Calculated properties

## RbSb2Se4(001) (P-1), film 9.3 angstroms in thickness
PET-OMat-S (machine-learned potential) results
surface energy σ: 0.14 J m-2

## IrPd2Sn4(11-20) (R-3m), film 10.5 angstroms in thickness
rev-vdW-DF2 results
remark: doubtful: it includes the strain energy of another functional's geometry
surface energy σ: 1.06 J m-2

## Zr3Ti2Ag (P4/mmm), (110) surface, 4.3 Å film
HSE06 results
remark: doubtful: it includes the strain energy of another functional's geometry
surface energy σ: 1.47 J m-2

## Ca4LaSe5(001) (I4/mmm), film 14.8 angstroms in thickness
HSE06 results
remark: doubtful: it includes the strain energy of another functional's geometry
surface energy σ: 0.41 J m-2

## CoCu2Al4 (C2/m), (001) surface, 8.0 Å film
HSE06 results
remark: doubtful: it includes the strain energy of another functional's geometry
surface energy σ: 1.02 J m-2

## PtAgBi2(10-10) (P-3m1), film 7.7 angstroms in thickness
HSE12 results
remark: doubtful: it includes the strain energy of another functional's geometry
surface energy σ: 0.57 J m-2

## La3FeC3 (Cmcm), (110) surface, 13.4 Å film
PET-OMat-S (machine-learned potential) results
surface energy σ: 1.33 J m-2

## CdZn4S3Se2(100) (I-4m2), film 5.9 angstroms in thickness
r2SCAN results
surface energy σ: 0.49 J m-2

## CrRh(110) (P4/mmm), film 11.1 angstroms in thickness
PBEsol results
remark: doubtful: the reference from which the result counts may be unsound
surface energy σ: 2.90 J m-2

## InB3N4 (P3m1), (11-20) surface, 6.9 Å film
r2SCAN results
surface energy σ: -0.77 J m-2

## GaAl2N2P (P3m1), (11-20) surface, 10.0 Å film
PBEsol results
surface energy σ: 0.72 J m-2

## IrNiO4(110) (I41md), film 8.8 angstroms in thickness
LDA results
remark: doubtful: it includes the strain energy of another functional's geometry
surface energy σ: 2.13 J m-2

## ordered BaSn0.5Ge0.5(010) (Amm2), film 5.2 angstroms in thickness
PBEsol results
surface energy σ: 0.61 J m-2

## Fe6AlSi5(001) (Immm), film 5.8 angstroms in thickness
r2SCAN results
remark: doubtful: it includes the strain energy of another functional's geometry
surface energy σ: 2.06 J m-2

## ScBi3Se6(010) (P21/m), film 6.0 angstroms in thickness
LDA results
remark: doubtful: it includes the strain energy of another functional's geometry
surface energy σ: 0.68 J m-2

## CdSnHg2Se4(010) (Pmn21), film 15.0 angstroms in thickness
HSE06 results
surface energy σ: 0.11 J m-2

## Sr4RhAg(110) (C2/c), film 14.3 angstroms in thickness
optB88-vdW results
remark: doubtful: it includes the strain energy of another functional's geometry
surface energy σ: 0.64 J m-2

## Ba2Au2Sn (Immm), (010) surface, 9.6 Å film
PBEsol results
surface energy σ: 0.58 J m-2

## Ti5Cu(100) (Cmmm), film 6.0 angstroms in thickness
EAM (force field) results
surface energy σ: 1.46 J m-2

## Nb2Co3Cu(110) (Ama2), film 8.5 angstroms in thickness
HSE12s results
remark: doubtful: it includes the strain energy of another functional's geometry
surface energy σ: 2.10 J m-2

## RbLiSe(100) (P4/nmm), film 16.0 angstroms in thickness
SCAN results
remark: doubtful: it includes the strain energy of another functional's geometry
surface energy σ: 0.39 J m-2

## CaMgF4(110) (C2/c), film 9.6 angstroms in thickness
HSE06 results
surface energy σ: 0.64 J m-2

## YAg2GaAl(100) (P4/nmm), film 4.1 angstroms in thickness
r2SCAN results
surface energy σ: 1.21 J m-2

## MgZr3Co2 (P4/mmm), (101) surface, 8.8 Å film
PBEsol results
surface energy σ: 1.80 J m-2

## Ni3InBi(11-20) (P-6m2), film 6.4 angstroms in thickness
LDA results
remark: doubtful: it includes the strain energy of another functional's geometry
surface energy σ: 1.14 J m-2

## Y5NiAu4(101) (P4/mmm), film 3.4 angstroms in thickness
HISS results
remark: doubtful: it includes the strain energy of another functional's geometry
surface energy σ: 1.33 J m-2

## Ti3MoN2(100) (C2/m), film 4.2 angstroms in thickness
PBEsol results
surface energy σ: 1.82 J m-2

## Cs2PoI6(111) (Fm-3m), film 20.3 angstroms in thickness
HSE06 results
surface energy σ: 0.04 J m-2

## ZrNb4Mn5(110) (P4/mmm), film 6.5 angstroms in thickness
MACE-MPA-0 (machine-learned potential) results
surface energy σ: 1.95 J m-2

## TiV2 (I4/mmm), (110) surface, 6.4 Å film
PBEsol results
surface energy σ: 2.40 J m-2

## Fe4Co3(0001) (R-3m), film 11.3 angstroms in thickness
MACE-MPA-0 (machine-learned potential) results
surface energy σ: 2.58 J m-2

## half-Heusler LiGaSi(110), film 4.1 angstroms in thickness
HISS results
remark: doubtful: it includes the strain energy of another functional's geometry
surface energy σ: 0.89 J m-2